Ti3Fe2Zn (P4/mmm) / HSEsol (remark: without LO-TO splitting) / highest optical phonon frequency at Γ 380 1/cm
Bi2InSbTe6 (Cm) / vdW-DF3-opt1 (remark: doubtful: the gap is so narrow that the bands may be inverted) / average electron effective mass 0.20 m₀
Ga6ScAlO12 (R-3) / r2SCAN+D3(BJ)-ATM / volume per atom 10.0 Å³ per atom
BaIr2B2 (Fddd) / MACE-MPA-0 (machine-learned potential) / volume per atom 16.5 Å³ per atom
Ti3Zn2Ga (P4/mmm), +1.5% biaxial strain in the (001) plane, other dimensions held / DFT (r2SCAN) / wavenumber of the lowest-lying optical phonon at the Brillouin zone centre (negative if imaginary) 103.6 1/cm
TiNbSi4 (F222) / PET-OMat-S (machine-learned potential) (remark: without LO-TO splitting) / highest optical phonon frequency at Γ 415 1/cm
calcium chloride (P-3m1) / DD-RSH-CAM / theoretical min. direct gap 8.719 eV [experiment: CaCl2 (Pnnm): band gap 10.5 eV (single crystal, XPS and quantum yield)]
ScIn2Te2S2 (Cm) / hybrid DFT (HSE06) / DOS within ~0.2 eV of EF 0.275 states/eV per atom
ordered Mg0.5Zn0.5O (P4/nmm), uniaxial strain ε = +3% along [100] / DFT (PBEsol) / energy relative to the unstrained structure 6.046 meV atom⁻¹ / σ_uniaxial (tensile > 0) 6.795 GPa
MoAl2 (Cmmm) / DFT (r2SCAN) / DOS within ~0.2 eV of EF 0.670 states/eV per atom / direction-averaged Drude plasma frequency 3.449 eV / ⟨ρλ⟩ (orientational average) 15.48 10⁻¹⁶ Ω m²
TaPt2 (Cmcm) / DFT-LDA / DOS within ~0.2 eV of EF 0.416 states/eV per atom
Pt5AuIn2 (I4/mmm) / DFT (PBEsol) / wavenumber of the lowest-lying optical phonon at the Brillouin zone centre (negative if imaginary) 57.05 1/cm / basal-plane ρe-ph at room temperature 20.93 micro-ohm cm / c-axis ρe-ph at room temperature 21.60 micro-ohm cm / electron-phonon coupling parameter 0.285 / electron MFP at room temperature 8.195 nm